{"compound": "gas-phase reaction Ru(C6H6)(tmm) → Ru(C6H6) + tmm", "system": "tmm: trimethylenemethane", "method": "a collision-limit estimate on PBE0-D3(BJ) with Lindemann falloff", "remark": "not checked against measurements; a species has a lower, rearranged form", "log10 of the upper limit to the rate constant in s⁻¹ at 300 °C in 100 Pa of N2": -21.2}
{"compound": "gas-phase reaction MoOCl3 → MoOCl2 + Cl", "method": "a collision-limit estimate on ωB97M(2)//PBE0-D3(BJ) with Lindemann falloff", "remark": "not checked against measurements", "log10 of the upper limit to the rate constant in s⁻¹ at 300 °C in 100 Pa of N2": -13.9}